Calculated properties

* clean (001) surface of C54-TiSi2, reaction Hf(NMe2)4 → Hf(NMe2)3* + NMe2* (Hf(NMe2)4 = tetrakis(dimethylamido)hafnium) at a full inhibitor layer of trimethoxy(propyl)silane (bound by Si(nPr)(OMe)3 → SiC5H13O2* + CH3O*; 1.3 per nm²), less one molecule per cell,, 1.57 nm² periodic slab, gas held at 10 Pa: transition-state theory on optB88-vdW//r2SCAN+rVV10 (remark: not checked against measurements; the slab has a lower form; with estimated vibrations) Arrhenius activation energy of the reaction from the adsorbed state (250 °C) 0.70 eV, log10 of the rate constant of the reaction from the adsorbed state in s⁻¹ (250 °C) 6.4, log10 of the reverse rate constant in s⁻¹ (250 °C) 7.7, log10 of the forward rate per site in s⁻¹, ignoring the reverse reaction (250 °C) 4.1
* amorphous WO3 with an OH density of 4.1 nm⁻², as a model of native W oxide, reaction MoCl5 → MoCl4* + Cl* at a full inhibitor layer of (dimethylamino)trimethylsilane (bound by SiMe3(NMe2) + H* → SiC3H9* + C2H7N; 2.7 per nm²), less one molecule per cell,, 1.46 nm² periodic slab, gas held at 10 Pa: transition-state theory on rev-vdW-DF2//r2SCAN+rVV10 (remark: not checked against measurements; from a constrained structure, not a true saddle; one patch of a glass that a learned potential made; with estimated vibrations) Arrhenius activation energy of the reaction from the adsorbed state (400 °C) 0.37 eV, log10 of the rate constant of the reaction from the adsorbed state in s⁻¹ (400 °C) 10.5, log10 of the reverse rate constant in s⁻¹ (400 °C) 10.2, log10 of the forward rate per site in s⁻¹, ignoring the reverse reaction (400 °C) 1.9
* a-Si3N4 slab terminated by NH2 (4.3 nm⁻²) and NH (4.3 nm⁻²), reaction Co(CO)3(NO) → Co(CO)2(NO)* + CO, 1.16 nm² periodic slab, gas held at 10 Pa: transition-state theory on HSE06-D3(BJ)//r2SCAN+rVV10 (remark: r2SCAN+rVV10 missed its lab check on sticking probabilities; its edge-sharing tetrahedra may be unusually reactive; its electronic state is in doubt; one patch of a glass that a learned potential made; the adsorbed and transition states count from slightly different forms of the surface; the slab has a lower form) Arrhenius activation energy of the reaction from the adsorbed state (250 °C) 0.97 eV, log10 of the rate constant of the reaction from the adsorbed state in s⁻¹ (250 °C) 3.5
* amorphous MoO3 with 4.1 OH per nm² (a model of molybdenum's native oxide), reaction O-H* + MoO2Cl2 → O-MoO2Cl* + HCl at a full inhibitor layer of 3-hexyne (bound by hexyne + H* → C6H11*; 2.7 per nm²), less one molecule per cell,, 1.46 nm² cell, gas at 10 Pa: transition-state theory on r2SCAN+rVV10 (remark: not checked against measurements; from a constrained structure, not a true saddle; one patch of a glass that a learned potential made; the products lie above the transition state; with estimated vibrations) Arrhenius activation energy of the reaction from the adsorbed state (400 °C) 0.73 eV, log10 of the prefactor of the reaction from the adsorbed state in s⁻¹ (400 °C) 13.2, log10 of the rate constant of the reaction from the adsorbed state in s⁻¹ (400 °C) 7.8, log10 of the reaction probability per collision (400 °C) -5.2
* clean (0001) facet of Ru, reaction [C3H7O]* + HfCl4 → Cl* + [C3H7O]HfCl3* at a full inhibitor layer of isopropanol (bound by iPrOH → C3H7O* + ½ H2; 3.8 per nm²), less one molecule per cell,, 1.57 nm² periodic slab, gas held at 10 Pa: transition-state theory on r2SCAN+rVV10 (remark: not checked against measurements; a higher saddle may lie on the way; an unconfirmed saddle; with estimated vibrations) Arrhenius activation energy of the reaction from the adsorbed state (250 °C) 0.27 eV, log10 of the prefactor of the reaction from the adsorbed state in s⁻¹ (250 °C) 13.1, log10 of the rate constant of the reaction from the adsorbed state in s⁻¹ (250 °C) 10.5, log10 of the reverse rate constant in s⁻¹ (250 °C) 12.3, log10 of the forward rate per site in s⁻¹, ignoring the reverse reaction (250 °C) 4.1
* SiOCH, modeled as methylated amorphous SiO2 with 2.8 Si-CH3 and 1.4 OH per nm², reaction O-H* + Ru(acac)3 → O-Ru(acac)2* + Hacac (Ru(acac)3 = tris(acetylacetonato)ruthenium) at a full inhibitor layer of acetic acid (bound by AcOH + OH* → C2H3O2* + H2O; 0.7 per nm²), 1.45 nm² periodic slab, gas held at 10 Pa: transition-state theory on HSE06-D3(BJ)//r2SCAN+rVV10 (remark: not checked against measurements; crowded by its periodic images; one patch of a glass that a learned potential made; the slab may have a lower form; with estimated vibrations) Arrhenius activation energy of the reaction from the adsorbed state (250 °C) 2.50 eV, log10 of the rate constant of the reaction from the adsorbed state in s⁻¹ (250 °C) -13.6
* bare TiN(100), reaction [C4H9O3P]H* + HfCl4 → [C4H9O3P]HfCl3* + HCl at a full inhibitor layer of butylphosphonic acid (bound by BuPO3H2 → PC4H10O3* + ½ H2; 5.6 per nm²), 1.78 nm² cell, gas at 10 Pa: transition-state theory on rev-vdW-DF2//r2SCAN+rVV10 (remark: not checked against measurements; from a constrained structure, not a true saddle; its electronic state is in doubt; with estimated vibrations) Arrhenius activation energy of the reaction from the adsorbed state (250 °C) 5.10 eV, log10 of the rate constant of the reaction from the adsorbed state in s⁻¹ (250 °C) -37.5
* OH-terminated amorphous HfO2 (6.7 OH nm⁻²), reaction O-H* + Hf(OtBu)4 → O-Hf(OtBu)3* + tBuOH (Hf(OtBu)4 = tetrakis(tert-butoxo)hafnium) at a full inhibitor layer of butanethiol (bound by BuSH + OH* → C4H9S* + H2O; 3.3 per nm²), 1.19 nm² periodic slab, gas held at 10 Pa: transition-state theory on r2SCAN+rVV10 (remark: not checked against measurements; a surface atom is drawn up, over an unknown barrier; an unconfirmed saddle; crowded by its periodic images; one patch of a glass that a learned potential made; with estimated vibrations) Arrhenius activation energy of the reaction from the adsorbed state (250 °C) 1.45 eV, log10 of the prefactor of the reaction from the adsorbed state in s⁻¹ (250 °C) 9.6, log10 of the rate constant of the reaction from the adsorbed state in s⁻¹ (250 °C) -4.4
* hydroxylated monoclinic ZrO2(-111), with 4.5 bridging OH per nm², reaction Ru(chd)(CO)3 → Ru(chd)(CO)2* + CO (Ru(chd)(CO)3 = tricarbonyl(1,3-cyclohexadiene)ruthenium), 1.33 nm² cell, gas at 10 Pa: transition-state theory on rev-vdW-DF2//r2SCAN+rVV10 (remark: this method missed its lab check on sticking probabilities) Arrhenius activation energy of the reaction from the adsorbed state (250 °C) 1.30 eV, log10 of the rate constant of the reaction from the adsorbed state in s⁻¹ (250 °C) 0.3, log10 of the reverse rate constant in s⁻¹ (250 °C) 8.1, log10 of the reaction probability per collision (250 °C) -12.7
* bare Mo(110), reaction Mo(NMe2)4 → C8H23MoN4* + H* (by C-H scission; Mo(NMe2)4 = tetrakis(dimethylamido)molybdenum) at a full inhibitor layer of (dimethylamino)trimethylsilane (bound by SiMe3(NMe2) → SiC5H14N* + ½ H2; 2.0 per nm²), 1.54 nm² cell, gas at 10 Pa: transition-state theory on rev-vdW-DF2//r2SCAN+rVV10 (remark: not checked against measurements; with estimated vibrations) Arrhenius activation energy of the reaction from the adsorbed state (250 °C) 1.23 eV, log10 of the rate constant of the reaction from the adsorbed state in s⁻¹ (250 °C) -2.4, log10 of the reverse rate constant in s⁻¹ (250 °C) 8.6, log10 of the reaction probability per collision (250 °C) -17.0
* clean (110) facet of W, reaction HfCp(NMe2)3 → C11H22HfN3* + H* (by C-H scission; HfCp(NMe2)3 = (cyclopentadienyl)tris(dimethylamido)hafnium) at a full inhibitor layer of butanoic acid (bound by nPrCOOH → C4H7O* + O* + ½ H2; 4.0 per nm²), less one molecule per cell,, 1.48 nm² periodic slab, gas held at 10 Pa: transition-state theory on r2SCAN+rVV10 (remark: not checked against measurements; with estimated vibrations) Arrhenius activation energy of the reaction from the adsorbed state (250 °C) 1.01 eV, log10 of the prefactor of the reaction from the adsorbed state in s⁻¹ (250 °C) 13.1, log10 of the rate constant of the reaction from the adsorbed state in s⁻¹ (250 °C) 3.3, log10 of the reverse rate constant in s⁻¹ (250 °C) 4.3, log10 of the reaction probability per collision (250 °C) -2.7
* OH-terminated amorphous Ta2O5 (4.7 OH nm⁻²), reaction OH* + BuPO3H2 → O2P(OH)Bu* + H2O (BuPO3H2 = butylphosphonic acid), 1.27 nm² periodic slab, gas held at 10 Pa: transition-state theory on ωB97M-V//r2SCAN+rVV10 (remark: r2SCAN+rVV10 missed its lab check on sticking probabilities; a higher saddle may lie on the way; a lower path may exist; one patch of a glass that a learned potential made; the slab has a lower form; with estimated vibrations) Arrhenius activation energy of the reaction from the adsorbed state (250 °C) 0.16 eV, log10 of the rate constant of the reaction from the adsorbed state in s⁻¹ (250 °C) 12.1, log10 of the reverse rate constant in s⁻¹ (250 °C) 11.9, log10 of the reaction probability per collision (250 °C) 0.0